1. Al1 B2 Ga1 N4 in #1, ordered P1 structure with 58% unlike-atom pairs: HSE06@PBE theoretical electronic band gap 4.51 eV
2. Cd2 S3 Se1 Zn2 in #156, fixed Mg$_2$Zn$_2$S$_3$Se cell: HSEsol theoretical electronic band gap 1.72 eV
3. Hg1 Pb1 S1 Se1 in #160: PW91 theoretical electronic band gap 0.64 eV
4. Cd1 Hg1 S1 Te1 in #156, -0.5% [0001] uniaxial strain: PBEsol+D3 theoretical electronic band gap 0.00 eV
5. W2MoS9 in Cmmm, at 1 GPa: GFN1-xTB (tight binding) theoretical electronic band gap 0.00 eV
6. ZrSiC2 in R3m, +1.5% biaxial strain in the (0001) plane: PBE0 theoretical electronic band gap 2.51 eV
7. ordered WS$_{0.5}$Se$_{1.5}$ in #187, -3% [11-20] uniaxial strain: HSE06@PBE theoretical electronic band gap 0.98 eV
8. Br1 K1 O3 in #160, biaxially strained by -3% in the (0001) plane, cell otherwise fixed: GW (G0W0@PBE) theoretical electronic band gap 6.34 eV